DFT results

- cubic RbPbCl3, pressure: 0.5 GPa: GGA-PBE hole effective mass mh* harmonically averaged over directions 0.201 mₑ
- Ce3 In1 [Pm-3m]: r²SCAN average DOS within approximately ±0.2 eV of the Fermi level 1.709 states/eV per atom, mean magnitude of the group velocity on the Fermi surface 1.587 10⁵ m/s, spin polarization near the Fermi level 51.13 %, largest local magnetic moment (spin contribution) 1.066 Bohr magnetons
- WMo3Se8 [P-6m2], +1.5% shear strain between [0001] and [11-20]: r²SCAN+D3(BJ) energy relative to the unstrained structure 0.239 meV atom⁻¹, stress in shear 0.247 GPa
- Co4 Fe2 Mn1 Ni5 [Pmmm]: r²SCAN average DOS within approximately ±0.4 eV of the Fermi level 0.677 states/eV per atom, spin polarization near the Fermi level -52.63 %, largest local magnetic moment (spin contribution) 3.203 Bohr magnetons